Cd2SnSiN4 (Pc), +1.5% shear strain between [010] and [001]
functional: r2SCAN+rVV10
calculated minimum vertical band gap: 0.899 eV

Zn3S2Se (P3m1)
functional: DFT-PBEsol
calculated minimum vertical band gap: 1.398 eV